r2SCAN run on monoclinic hafnium(IV) oxide (space group P21/c, No. 14), Be_Hf, total magnetization (μB): 1 for q = -1, 0 for q = -2 (remark: it has rearranged away from the named sites; one charge is never the lowest (negative U); such values missed their lab check) finished: effective phonon energy at charge -1, -1/-2 configuration coordinate = 24 meV, energy released on relaxing charge state -2 from the equilibrium geometry of charge state -1 to its own = 1.20 eV, Huang–Rhys factor for lattice relaxation after the charge-state change -1 → -2, evaluated in charge state -2 = 33, effective phonon energy at charge -2, -1/-2 configuration coordinate = 31 meV, emission linewidth at 0 K for electron capture by the -1 charge state = 0.57 eV
HISS run on monoclinic indium gallium zinc oxide (space group P2/m, No. 10), Mn_Ga, ordered-cation model, N↑ − N↓ equivalent to 2 μB at q = +2 and 3 μB at q = +1 (remark: such values missed their lab check) finished: effective phonon energy at charge +2, +2/+1 configuration coordinate = 39 meV, energy released on relaxing charge state +1 from the equilibrium geometry of charge state +2 to its own = 1.47 eV, Huang–Rhys factor for lattice relaxation after the charge-state change +2 → +1, evaluated in charge state +1 = 34, effective phonon energy at charge +1, +2/+1 configuration coordinate = 40 meV, emission linewidth at 0 K for electron capture by the +2 charge state = 0.64 eV